| Compound | Case | Method | Remark | Result |
|---|---|---|---|---|
| rutile cell of 8 TiO2 formula units with 1 Ti replaced with Mg and 1 O atom removed | most energetically favorable configuration examined, (001) film with 0% biaxial misfit strain, symmetry Cm, ideal rutile parent-cell axes a ≤ b | r2SCAN+rVV10 | not checked against measurements | a-axis lattice constant 4.599 Å; b-axis lattice constant 4.599 Å; lattice constant c 2.982 Å; V/f.u. 31.53 Å^3; greatest deviation of any interaxial angle from 90° 1.5 ° |
| sphalerite-type GaN with Mg and Nb occupying 16.7% and 8.33% of the cation sublattice, respectively | fully relaxed Ga36Mg8Nb4N48 supercell, one special quasi-random structure | r2SCAN+rVV10 | - | average effective coordination number of N 3.9; average first-shell bond length of N 1.963 Å |